Simulation summary

| Formula | Symmetry | System | Theory | Remark | Result |
|---|---|---|---|---|---|
| hexagonal Pr(0001)/cubic GaN(111)A junction | - | - | r2SCAN+rVV10 | - | smallest cross-interface atomic separation 2.35 angstrom; interfacial dipole -0.32 eV |
| Ba2Ni3O8 | C2/m | - | GW (G₀W₀@r2SCAN) | - | calculated energy band gap 1.55 eV |
| Zn2InCr3S8 | R-3m, No. 166 | - | r2SCAN + spin-orbit coupling | - | orbital moment of Cr for c-axis magnetisation -0.017 μB; orbital moment of Cr for a-axis magnetisation -0.017 μB |
| RbCdAuS2 | Pcca, No. 54 | - | r2SCAN+rVV10 | - | gold electric field gradient (V_zz) -55.5 ×10²¹ V/m²; (V_xx − V_yy)/V_zz at the Au site 0.28; Au quadrupolar coupling magnitude 734 MHz; highest Au NQR frequency 372 MHz |
| SrIr3Cu2 | P6/mmm, No. 191 | 193Ir Mössbauer spectrum | r2SCAN | - | Ir quadrupole splitting -3.26 mm/s; iridium electric field gradient (V_zz) -21.0 ×10²¹ V/m²; (V_xx − V_yy)/V_zz at the Ir site 0.22 |
| EuSnTeO6 | P312, No. 149 | - | r2SCAN | - | largest frequency gap in the phonon band structure 6 cm^-1 |
| B2 UBi | - | - | r2SCAN+rVV10 | - | formation energy relative to the convex hull 109 meV/atom |
| HfCo6Al5 | Cmmm | - | r2SCAN + spin-orbit coupling | - | magnetocrystalline anisotropy energy per unit volume 0.10 MJ/m³; magneto-crystalline anisotropy energy E_MCA 0.016 meV per magnetic atom |
| amorphous Ni85N15 | - | - | r2SCAN | a learned potential made the glass | mean coordination number 11.096; average bond length 2.429 angstrom |
| B-Nb2O5 | C2/c, No. 15 | titanium substituting for niobium (TiNb) | DD-RSH-CAM | - | charge-state transition level (2+/3+) referenced to the VBM 1.40 eV |
| CaIr2Al2 | P4/mbm, No. 127 | - | r2SCAN | - | iridium electric field gradient (V_zz) -27.0 ×10²¹ V/m²; (V_xx − V_yy)/V_zz at the Ir site 0.99 |
| Lu2CoB6 | Pbam | - | r2SCAN + spin-orbit coupling | - | magnetocrystalline anisotropy energy per unit volume 0.049 MJ/m³; magneto-crystalline anisotropy energy E_MCA 0.027 meV per magnetic atom |